First-principles data

lead hexachloroplatinate (No. 216) by HSE06 => computed band gap 2.92 eV
Be3N5ReZn (No. 4) by r2SCAN+rVV10 => formation enthalpy -0.64 eV/atom
Al2Pr5Ru3 (No. 199) by r2SCAN => formation enthalpy -0.39 eV/atom
BeMgN4Si2 (No. 31) by DD-r2SCANH => DD-r²SCANH E_g(min. direct) − E_g(fundamental) 0.02 eV
elpasolite Cs2NaBiF6 (Fm-3m) by r2SCAN+rVV10 => calculated density 5.43 g cm⁻³, formation energy with respect to competing phases -37 meV per atom, cohesion energy 3.97 eV/atom
F6MgMnRb2 (No. 123) by r2SCAN+U => formation enthalpy -3.30 eV/atom
N5Ti4Zr (No. 12) by PBE => volume per atom 10.1 Å³ per atom
Ag2Te4IBr (P1) by r2SCAN+rVV10 => net spin moment 0.00 μB per atom
BiCoF6 (P42/mcm) by r2SCAN+U => net spin moment 0.00 μB per atom
BaBeC3 (No. 129) by r2SCAN+rVV10 => formation enthalpy 0.02 eV/atom
N2SnSr (No. 122) by HSE06 => net spin moment 0.00 μB per atom
cobalt monohydride (No. 186) by r2SCAN => volume per atom 6.9 Å³ per atom
F4MnZn (No. 109) by r2SCAN+U => net spin moment 0.00 μB per atom
K4W2O6S2·3H2O (No. 15) by an optimally tuned hybrid with spin-orbit coupling => computed band gap 6.85 eV
MgMn2O8Ti2 (No. 2) by PBE => net spin moment 0.00 μB per atom
tetragonal strontium chromite by r2SCAN+U => largest local moment 1.67 Bohr magnetons, net magnetization 0.00 T, unsigned degree of spin polarisation at E_F 0.0 %, energy of the lowest non-ferromagnetic order relative to the ferromagnetic state -23 meV per magnetic atom; vs observed: ordered moment = 0.8 μB (tetragonal perovskite, for Cr, minority tetragonal phase)